First-principles data

| crystal | space group | case | method | remark | result |
|---|---|---|---|---|---|
| GeBiSbTe4 | R3m | neutral Ge interstitial (Ge_i), 28-atom cell | rev-vdW-DF2 | - | calculated gap between filled and empty levels 0.000 eV |
| ordered MgS0.5Se0.5 | R3m | Sb dopant on a Mg site (Sb_Mg) (next to 3 S and 1 Se), 1 in 14 | HSE06 | - | calculated gap between filled and empty levels 1.272 eV; net spin moment of the cell 1 μB; largest spin moment on one atom 0.328 μB |
| chalcopyrite MgSnAs2 | I-42d | Ga substituting for Mg, 1 in 8 | LDA | - | calculated gap between filled and empty levels 0.000 eV |
| ordered Ge0.625Si0.375 | P3m1 | neutral Si monovacancy (V_Si) (site 3 of 3), 32-atom cell | GFN1-xTB (tight binding) | - | calculated gap between filled and empty levels 0.000 eV |
| strontium magnesium aluminum antimonide Sr3Mg5AlSb6 | P31m | middle pair | HSE06 | - | calculated gap between filled and empty levels 0.000 eV; largest spin moment on one atom 0.000 μB |
| SbTe | P-3m1 | Bi dopant on a Sb site (Bi_Sb) (site 3 of 3), 16.7% Bi | PBE+D3(BJ) | - | calculated gap between filled and empty levels 0.000 eV |
| Pt3S4Se2 | P-3m1 | Bi dopant on a Pt site (Bi_Pt) (next to 3 S and 3 Se), 16.7% Bi | rVV10 | - | calculated gap between filled and empty levels 0.000 eV |
| In4TeSe2S | P3m1 | - | PBE+D3(BJ) | - | calculated gap between filled and empty levels 0.173 eV |
| Hg2Cd2SeTe3 | R3m | Al dopant on a Hg site (Al_Hg) (next to 4 Te), 1 in 8 | r²SCAN | - | calculated gap between filled and empty levels 0.000 eV |
| niobium phosphide (NbP) | I4_1md | Hf dopant on a Nb site (Hf_Nb), 1 in 18 | LDA | - | calculated gap between filled and empty levels 0.000 eV |
| Hg2CdSeTe2 | P3m1 | - | HSE06+D3(BJ) | - | calculated gap between filled and empty levels 0.066 eV |
| ordered SnS0.5Se1.5 | P3m1 | Sb dopant on a Sn site (Sb_Sn) (next to 6 Se), 1 in 8 | PBE | - | calculated gap between filled and empty levels 0.000 eV |
| AlGa2NAs2 | I-4m2 | Zn dopant on a Ga site (Zn_Ga), 1 in 10 | PBEsol | - | calculated gap between filled and empty levels 0.000 eV |
| indium aluminum arsenide In5AlAs6 | P3m1 | neutral Al interstitial (Al_i), 36-atom cell | LDA | - | calculated gap between filled and empty levels 0.000 eV |
| Sb3TeSe2 | P-3m1 | S dopant on a Te site (S_Te), 1 in 8 | HSE03 | - | calculated gap between filled and empty levels 0.154 eV |
| tetragonal tungsten(VI) oxide | P4/ncc | Nb dopant on a W site (Nb_W), 1 in 8 | PBE0 | - | calculated gap between filled and empty levels 0.000 eV |
| AlGa2AsSb2 | P3m1 | Si dopant on a Sb site (Si_Sb) (next to 3 Al and 1 Ga), 1 in 8 | PBEsol | - | calculated gap between filled and empty levels 0.000 eV |
| In2PN | P-4m2 | As dopant on a P site (As_P), 1 in 8 | HSE03 | - | calculated gap between filled and empty levels 0.000 eV |
| In5AlN6 | P3m1 | - | PW91 | - | calculated gap between filled and empty levels 0.061 eV |
| B2NAs | P-4m2 | S dopant on an As site (S_As), 25% S | LDA | - | calculated gap between filled and empty levels 0.000 eV |
| Ga4TeSe2S | P3m1 | Pb substituting for Ga (site 2 of 4), 1 in 16 | PBE+D3(BJ) | doubtful: the moment doesn't fit the electron count, so bands are partly filled on this k-mesh | calculated gap between filled and empty levels 0.000 eV |
| GeSi3 | P3m1 | neutral Ge vacancy (next to 1 Ge and 3 Si), 36-atom cell | PW91 | - | calculated gap between filled and empty levels 0.000 eV |
| ordered Ge0.375Si0.625 | P3m1 | neutral Si monovacancy (V_Si) (site 3 of 5), 32-atom cell | revPBE | - | calculated gap between filled and empty levels 0.000 eV |
| ordered Mg2Si0.5Ge0.5 | P4/mmm | Bi dopant on a Mg site (Bi_Mg), 1 in 16 | PBE | - | calculated gap between filled and empty levels 0.000 eV |
| intermetallic RuAl2 | I4/mmm | Fe dopant on a Ru site (Fe_Ru), under -0.5% of biaxial strain in the (001) plane, 1 in 9 | TPSS | - | calculated gap between filled and empty levels 0.000 eV |
| GST-225 (Ge2Sb2Te5) | Cm | neutral Sb on the Ge site (Sb_Ge) (site 2 of 2), 36-atom cell | r²SCAN | - | calculated gap between filled and empty levels 0.000 eV |
| magnesium cadmium zinc oxide MgCd2Zn3O6 | C222 | neutral Zn monovacancy (V_Zn) (site 2 of 2), 24-atom cell | HSEsol | - | calculated gap between filled and empty levels 1.063 eV; net spin moment of the cell 2 μB; largest spin moment on one atom 0.445 μB |
| GaBAs2 | R3m | neutral Ga monovacancy (V_Ga), 28-atom cell | PBE+D3(BJ) | - | calculated gap between filled and empty levels 0.000 eV |
| strontium silver arsenide SrAgAs | P6_3/mmc | Cd dopant on an Ag site (Cd_Ag), 12.5% Cd | LDA (VWN) | - | calculated gap between filled and empty levels 0.000 eV |
| TiSn2Se6 | P-3m1 | neutral Li interstitial, 36-atom cell | r²SCAN | - | calculated gap between filled and empty levels 0.000 eV |
| ordered Cd0.25Zn0.75O | P3m1 | Ga dopant on a Zn site (Ga_Zn) (site 3 of 3), under +0.75% of biaxial strain in the (0001) plane, 16.7% Ga | PBE | - | calculated gap between filled and empty levels 0.000 eV |
| carbon (C) | R-3m | substitutional N impurity (N_C) (site 2 of 2), 1 in 64 | non-SCC DFTB+LJ (tight binding) | - | calculated gap between filled and empty levels 0.000 eV |